Task: estimate the r²SCAN result for ordered ZnSe0.5Te0.5 in Pmmn, #59.
Answer: density 6.604 g/cm³, mean distance to the nearest neighbour 2.670 Å, lattice constant a 3.854 Å, lattice constant b 5.563 Å, lattice constant c 7.912 Å and mean distance from the Zn site to its 6 nearest neighbours 2.771 Å

Q: What does r²SCAN give for Hf2ZrSiO8 in P-42m, #111?
A: The volume is 10 Å³/atom.

Task: estimate the AM05 result for W2NbGe2 in P4/mbm, #127 (with the lattice vectors of Hf2NbGe2).
Answer: density of states within about 0.2 eV of the Fermi level 0.873 states/eV per atom

Task: estimate the HSE06+BSE result for TlScO2 in Ima2, #46.
Answer: refractive index at 589 nm with excitons 2.468

Task: estimate the r²SCAN result for Mg2V3O8 in C2/m, #12.
Answer: volume 10 Å³/atom

Q: What does GGA-PBEsol give for Au2BiScSe4 in Amm2, #38?
A: The density is 7.571 g/cm³, the mean distance to the nearest neighbour is 2.584 Å, the lattice constant a is 4.260 Å, the lattice constant b is 9.364 Å, the lattice constant c is 10.60 Å and the mean distance from the Au site to its 4 nearest neighbours is 2.605 Å.

Task: estimate the r²SCAN result for TiMo2SiN2 in P4mm, #99.
Answer: energy of formation -0.3 eV/atom

Q: What does r²SCAN give for Pd6CoAl2 in Fmmm, #69 ((001) plane strained biaxially by +2%, remaining dimensions unchanged) (remark: doubtful: the cells may be in different spin or electronic states, so their differences needn't come from the stated change)?
A: The density of states within about 0.2 eV of the Fermi level is 0.520 states/eV per atom, the spin polarisation near the Fermi level is -43.20 % and the largest spin moment on one atom is 2.117 μB.